First-principles data

ZrAg5 [Cmmm] was studied in DFT-PBEsol, where its lowest zone-centre optic mode frequency (negative when imaginary) equals 90.82 1/cm.
Li3PSe4 [I-42m] was studied in DFT-r2SCAN (remark: doubtful), where its electron effective mass m* equals 1.09 m_0.
ordered Ta4Al0.5Ga0.5Ge [P422] ((001) biaxial strain, ε = +1.2%) was studied in DFT-r2SCAN (remark: without LO-TO splitting), where its highest optical phonon frequency at Γ equals 429 1/cm.
Pb4SSeTe2 [R3m] was studied in DFT-r2SCAN, where its mean atomic volume equals 35 Å³/atom.
Within DFT-PBEsol, RuAgO3 [Pmmm] is found to have a bulk modulus B0 of 164 GPa.
Sb3Se2 [R-3m] was studied in GAM (remark: without LO-TO splitting), where its highest optical phonon frequency at Γ equals 182 1/cm.
CrCuTe4 [P2/m] (+3% biaxial strain in the (100) plane, other dimensions held) was studied in DFT-PBEsol, where its total magnetic moment per atom equals 0.4 μB/atom.
Within DFT-HSE06, ordered In0.2Al0.2Ga0.6P0.2As0.8 [Cm] is found to have a mean atomic volume of 23 Å³/atom.
Within PET-OMAD-S (machine-learned potential), CaScSe2 [P4/mmm] is found to have a bulk modulus B0 of 70 GPa.
Within DFT-PBEsol, ScNi4Cu [F-43m] (at 2 GPa) (remark: without LO-TO splitting) is found to have a highest optical phonon frequency at Γ of 414 1/cm.
Within DFT-HSE06, ordered PbHgS0.5Te1.5 [R3m] is found to have a theoretical direct gap Eg,dir of 0.285 eV.
TaVW2 [P2/m] (in the unit cell of TaNbW2) was studied in DFT-r2SCAN, where its near-Fermi-level density of states (DOS, window half-width ≈ 0.2 eV) equals 0.987 states/eV per atom, its mean Fermi speed equals 4.177 10⁵ m/s, its polarization-averaged intraband plasma energy equals 6.560 eV and its ρ0λ averaged over transport directions equals 6.773 10⁻¹⁶ Ω m².